Computed values

At the DFT-r2SCAN level, Ir3 Ni1 Y4 [Pmmm, No. 47] shows an ε2 at 3 eV excluding the intraband (Drude) term of 9.1 and an ε2 at 5 eV excluding the intraband (Drude) term of 11.
According to r2SCAN+rVV10, Nb3SeI4Cl3 [P3m1] has a Cl 3p PDOS per atom integrated over occupied states of 5.2 and a band center ε_3p − E_VBM of occupied Cl states of -4.71 eV.
According to DFT-r2SCAN, Hf1 Pd2 Zr2 [P4/mbm, No. 127] has an ε2 at 0.5 eV excluding the intraband (Drude) term of 82, an ε2 at 0.75 eV excluding the intraband (Drude) term of 62, an ε2 at 1 eV excluding the intraband (Drude) term of 57, an ε2 at 1.25 eV excluding the intraband (Drude) term of 40, an ε2 at 1.5 eV excluding the intraband (Drude) term of 31 and an ε2 at 2 eV excluding the intraband (Drude) term of 19.
At the r2SCAN+rVV10 level, La1 Li2 Pa1 Te4 [P2/m, No. 10] shows a closest Li–Te contact distance of 3.02 Å, a closest Pa–Te contact distance of 3.13 Å and a closest La–Te contact distance of 3.20 Å.
According to r2SCAN+U, SrZnCr(PO4)2 [P-1] has a stiffness matrix element C11 of 157 GPa, a stiffness matrix element C12 of 76.0 GPa, a stiffness matrix element C13 of 58.8 GPa, a stiffness matrix element C22 of 129 GPa, a stiffness matrix element C23 of 67.4 GPa and a stiffness matrix element C33 of 148 GPa.
At the DFT-r2SCAN level, perovskite-type CeRh₃B shows a magnetic moment at the Ce site of 0.30 Bohr magnetons and a magnetic moment at the Rh site of -0.05 Bohr magnetons.
According to r2SCAN+rVV10 shifted to the HSE06 gap, C12H20CoN6O8S2 [C2/m] has a calculated absorption onset energy minus bandgap of 0.98 eV, an optical absorption edge at 10 μm⁻¹ (direct transitions only) of 4.34 eV, a direct absorption coefficient at 589 nm of 0.00 per μm and an ideal solar conversion efficiency of a 0.5 micron thick PV cell without phonon-assisted absorption of 2.1 %.
At the r2SCAN shifted to the HSE06 gap level, zinc phosphate [P1̄, No. 2] shows a n∞ of 1.70, an ion-clamped dielectric constant of 2.90, a 589 nm refractive index of 1.72, a Δn (long-wavelength limit) of 0.040, a 589 nm birefringence of 0.041 and an Abbe's number of 68.